Simulation summary

According to r2SCAN on r2SCAN+rVV10 geometries, a surface Rh atom (bonded to 9 Rh, and to W of the adsorbate; 0.2 Å above the adsorbate-free surface's top heavy atom) beside the adsorbed product of the step WF5* → WF4* + F* (earlier: WF6 dissociates at its bond to F) on uncovered (111) face of rhodium (adsorbed at an areal density of 1.01/nm²) (remark: the product may have lower forms) has a Bader charge of Rh (ground state) of -0.32 e and a Bader charge of Rh (with the core hole, counting its charge) of -0.42 e.